First-principles data

Within hybrid DFT (HSE06), the (101) surface of EuZnSbF (P4/nmm) (7.7 Å film) (remark: doubtful: it includes the strain energy of another functional's geometry) is found to have a surface energy per unit area of 0.50 J/m2.

The (100) face of Na₂AgCl₃ (No. 71) (film thickness 7.9 Å) was studied in PET-MAD-S 1.6 (machine-learned potential), where its surface energy per unit area equals 0.38 J/m2.

The (100) surface of In5PAs4 (Imm2) (6.4 Å film) was studied in DFT (r2SCAN), where its surface energy per unit area equals 0.64 J/m2.

The (101̄0) face of Ti₆CuGa₂ (No. 189) (film thickness 12.6 Å) was studied in hybrid DFT (HSE06) (remark: doubtful: it includes the strain energy of another functional's geometry), where its surface energy per unit area equals 2.24 J/m2.

The (112̄0) face of KRhSe₂ (No. 166) (film thickness 9.6 Å) was studied in PET-MAD-S 1.6 (machine-learned potential), where its surface energy per unit area equals 0.76 J/m2.

The (101) face of CaMnSb₂ (No. 129) (film thickness 11.9 Å) was studied in MACE-MPA-0 (machine-learned potential) (remark: not the ground state), where its surface energy per unit area equals 0.51 J/m2.

Within DFT-PBEsol, the (010) face of Ga₃BNAs₃ (No. 8) (film thickness 3.7 Å) is found to have a surface energy per unit area of 0.27 J/m2.

The (110) face of Nb₃Cr (No. 225) (film thickness 11.2 Å) was studied in hybrid DFT (HSE06) (remark: doubtful: it includes the strain energy of another functional's geometry), where its surface energy per unit area equals 2.44 J/m2.

The (101) surface of Rh5Cu (P4/mmm) (5.2 Å film) was studied in hybrid DFT (HSE06) (remark: doubtful: it includes the strain energy of another functional's geometry), where its surface energy per unit area equals 2.38 J/m2.

The (110) face of TaMoN (No. 129) (film thickness 6.5 Å) was studied in r²SCAN+SOC, where its surface energy per unit area equals 2.58 J/m2.

Within MACE-MPA-0 (machine-learned potential), the (110) surface of TaPt (P4/nmm) (9.4 Å film) is found to have a surface energy per unit area of 1.80 J/m2.

Within SOGGA, the (112̄0) face of KHoS₂ (No. 166) (film thickness 4.0 Å) (remark: not the ground state; doubtful: it includes the strain energy of another functional's geometry) is found to have a surface energy per unit area of 0.58 J/m2.